Simulation summary

According to SevenNet-l3i5 (machine-learned potential), Ga5N3O3 [Pmm2] has a formation energy from the elements of -1.06 eV atom⁻¹.
According to rVV10, C2H6Cd [P21/c] has a formation energy from the elements of -0.05 eV atom⁻¹.
According to GGA-PBEsol, Zn4P6N12S [I-43m] has a formation energy from the elements of -0.66 eV atom⁻¹.
According to GGA-PBEsol, HfNi2Ru6Sc3 [R3m, rhombohedral] has a formation energy from the elements of -0.39 eV atom⁻¹.
According to LDA, C7H10Se5 [P1] (remark: doubtful: it includes the strain energy of another functional's geometry) has a formation energy from the elements of 0.08 eV atom⁻¹.
According to PET-OMAD-S+D3(BJ) (machine-learned potential), GeS3Tl [P-31m, trigonal] has a formation energy from the elements of -0.31 eV atom⁻¹.
At the MS2 level, CoInSc3 [P6_3/mmc, hexagonal] (remark: doubtful: it includes the strain energy of another functional's geometry) shows a formation energy from the elements of -0.31 eV atom⁻¹.
According to MS1, HfNbPt2Te8 [C2/m, monoclinic] (remark: doubtful: it includes the strain energy of another functional's geometry) has a formation energy from the elements of -0.51 eV atom⁻¹.